compound & space group & theory & result \\
\hline
Ag3AuIn3O8 & P-1 & r2SCAN & largest spin moment within a sphere 0.29 μB \\
V₂IrN & R3m & r2SCAN & elastic constant (C11) 527 GPa; elastic constant (C12) 146 GPa; elastic constant (C13) 212 GPa; elastic constant (C33) 555 GPa; elastic constant (C44) 125 GPa; elastic constant (C14) -18.3 GPa \\
Pt₂PdIn & I-4m2 & r2SCAN & mean interband ε2 from 800 to 2500 nm 32 \\
SrRhO₃ & I4/mcm & r2SCAN & plasma frequency 2.13 eV; rms Fermi velocity 2.52 ×10⁵ m/s; resistivity times mean free path 30.4 ×10⁻¹⁶ Ω m²; lowest plasma frequency 1.80 eV; highest plasma frequency 2.68 eV; resistivity times mean free path along best axis 21.5 ×10⁻¹⁶ Ω m² \\
CuPuCl6 & C2/m & r2SCAN+rVV10 & electron mass (at 4° from [101]) 2.5 m_e; electron mass (along b) 13 m_e \\
La2CeN3 & C2/c & r2SCAN & volume 17.8 Å³/atom \\
Cs₃PaS₈ & I-42m & r2SCAN+rVV10 & distance to the next valence band 0.22 eV \\
Sc₃HfRh₄ & R-3m & r2SCAN & reflectance (450 nm) 31 %; reflectance (550 nm) 38 %; reflectance (633 nm) 52 %; reflectance (650 nm) 54 % \\
Ba₂Al₂Ge₂P & C2/m & r2SCAN & permittivity at 633 nm (ε1) 9.2; permittivity at 633 nm (ε2) 10 \\
KAl₂Br₇ & P2₁/c & r2SCAN+rVV10 & nearest neighbours (Al–Br) 2.28 Å; nearest neighbours (K–Br) 3.29 Å \\
YMnSiN & P4/nmm & r2SCAN & states at the Fermi level 0.42 per eV per atom \\
LaIrGeSi₂ & I4mm & r2SCAN & electrons per atom (filled shells, La 5d) 2.2; band centre from the Fermi level (filled shells, La 5d) -3.37 eV; electrons per atom (filled shells, La 4f) 0.2; band centre from the Fermi level (filled shells, La 4f) -1.94 eV; electrons per atom (filled shells, Ir 5d) 8.1; band centre from the Fermi level (filled shells, Ir 5d) -3.74 eV \\